Calculated properties

Compound	Symmetry	Case	Functional	Remark	Result
Ca2Fe2N3	C2/m	(111) surface	r²SCAN	-	surface formation energy 1.13 J m-2
Zr6NiAl2	P-62m, #189	-	r²SCAN	-	shear modulus of elasticity 56 GPa; Young's modulus of elasticity 144 GPa
Ag2S	Cmcm, #63	-	the study of doping limits (r²SCAN, against HSE06's band edges)	-	p-type doping limit above the VBM 0.25 eV
ZnWO4	P2/c	-	the study of doping limits (r²SCAN, against HSE06's band edges)	-	E_C − E_F at the n-type doping limit 0.01 eV; p-type doping limit above the VBM 1.57 eV
FeCH3PO3·H2O	P21	-	r²SCAN+rVV10	-	total magnetic moment per atom 0.00 Bohr magnetons per atom
CuGa2AsS2	I-4m2, #119	-	r²SCAN	-	theoretical density 4.74 g/cc; decomposition energy (negative if stable) 39 meV per atom; atomisation energy per atom 3.65 eV/atom
MnAsSe3	C2/m, #12	(11-2) slab	r²SCAN+rVV10	may be polar	surface formation energy 0.32 J m-2
MnRhBi2Sb	Cmmm	(010) surface	r²SCAN+rVV10	-	surface formation energy 0.29 J m-2
CuZn2InSe4	I-4, #82	-	r²SCAN	-	theoretical density 5.49 g/cc; atomisation energy per atom 3.12 eV/atom
ZnBe3Se4	P-43m, #215	-	r²SCAN+rVV10	-	theoretical density 4.60 g/cc; decomposition energy (negative if stable) 23 meV per atom; atomisation energy per atom 3.90 eV/atom
SrGe7P10	P1, #1	-	GGA-PBEsol	-	computed minimum direct band gap 0.66 eV
Y2In	P63/mmc, #194	(21-30) slab	GGA-PBEsol	-	work function 3.46 eV
Ag2ZrTeO6	R-3, #148	-	r²SCAN	-	bulk modulus 177 GPa
rock-salt NbC	Fm-3m, #225	(100) slab	the study of adsorption in HSE06+D4 (starting from r²SCAN's structures)	-	energy of adsorption of hydrogen from D4-corrected HSE06 0.273 eV
MAX-phase Ti2GaC	-	isolated Be solute atom	r²SCAN	-	solution energy of Be on the C site 2.55 eV; E_sol(Be_C) at the solubility limit 2.74 eV; misfit volume of substitutional beryllium on the carbon sublattice 6.2 Å^3
GeSi29N40	Pm	-	r²SCAN	-	shear modulus of elasticity 129 GPa; Young's modulus of elasticity 332 GPa
ScSCl	Pmmn, #59	(001) slab	r²SCAN+rVV10	-	semilocal EA 4.78 eV; semilocal ionization energy 7.09 eV
LaAg(CO3)2	C2/c, #15	(22-1) slab	r²SCAN	-	ionisation energy 6.08 eV
BiIn31N32	Pm-3m	-	r²SCANh	-	theoretical density 8.67 g/cc; decomposition energy (negative if stable) 204 meV per atom
Mg8Hg3RuS12	P1, #1	-	r²SCAN	-	bulk modulus 60 GPa
La3Pd4P4	Immm, #71	-	RPBE	−0.92 eV on another face	CO adsorption energy (RPBE) -1.12 eV
Mg5CdS6	C2/m	-	r²SCAN+rVV10	no self-trapped carrier was found	self-trapping energy of the hole polaron 0.00 eV
Ge4TeSe3	Pmn21, #31	-	HSE	-	computed energy gap 0.87 eV
HfNiSi	Pnma, #62	(013) slab, no spin	r²SCAN	-	work function 4.23 eV
hexagonal LiZnSb	-	-	HSE	-	enthalpy of formation -0.46 eV/atom
NiSi	Pmmn, #59	isolated Ga solute atom	r²SCAN	-	solution energy of Ga -0.09 eV; enthalpy of solution of Ga at saturation 0.24 eV; lattice volume change per dissolved gallium atom 2.2 Å^3
AgC3ON3	Pbca, #61	(110) slab	r²SCAN	-	surface formation energy 0.27 J m-2
Hf5Si3N	P63/mcm, #193	(11-22) slab	the study of adsorption in BEEF-vdW (on RPBE's structures)	-	σ_BEEF-vdW(ΔE_ads(H)) 0.07 eV
La7ScInAl7O24	Cm, #8	no spin	r²SCANh	-	theoretical density 6.35 g/cc
Sr3Ga2O6	I4/mmm, #139	-	HSE06+D3	-	enthalpy of formation -2.62 eV/atom
LaPtGa2	Cmcm	-	r²SCAN	-	theoretical density 9.39 g/cc; decomposition energy (negative if stable) 45 meV per atom; atomisation energy per atom 4.79 eV/atom; total density of states (TDOS) at E_F 0.68 per eV per atom
GaHf3N2	P63/mmc, #194	-	GGA-PBEsol	-	theoretical density 12.66 g/cc; decomposition energy (negative if stable) 26 meV per atom; total density of states (TDOS) at E_F 0.41 per eV per atom